1. bare Ta(110), surface Ta atom (bonded to 10 Ta, and to N of the adsorbate; 0.2 Å above the adsorbate-free surface's top heavy atom; one of 2 alike) beside reacted N2O (split into N2 (on Ta) and O (on Ta)), coverage 0.81 per nm²: RPBE ΔSCF on r2SCAN+rVV10 geometries (remark: other products may be lower) core-level Ta 4f7/2 binding energy (from the Fermi level, calibrated to one measured line) 22.39 eV, core-level Ta 4f7/2 binding-energy shift (relative to the substrate's own line) 0.83 eV